Calculated properties

- rhombohedral CdZn6O7 [#160]: MACE-MPA-0 (machine-learned potential) lowest q = 0 optical phonon frequency ν_opt (minus sign if imaginary) 33.92 1/cm